DFT results

At the HSE03 level, BiCr₂O₆Y [R3, rhombohedral] (under biaxial strain of +3.6% in the (0001) plane) shows a magnetization M of 0.60 μB/atom.
At the PBEsol level, C₂SiSn [P4̄m2, tetragonal] shows an atomic volume of 12.9 Å^3/atom.
According to HSE06, S₃TeW₂ [P3m1, trigonal] (P3m1 chemical order, 20% hetero-pairs) has a theoretical bandgap energy of 0.98 eV.
At the PBE level, Ge5Si9 [R3m] (+1.5% uniaxial strain along [0001]) shows a directional harmonic mean hole mass ⟨1/m_h*⟩⁻¹ of 0.149 m_0, a ΔE vs. the undeformed cell of 2.328 meV atom⁻¹ and a uniaxial tensile stress (negative in compression) of 2.373 GPa.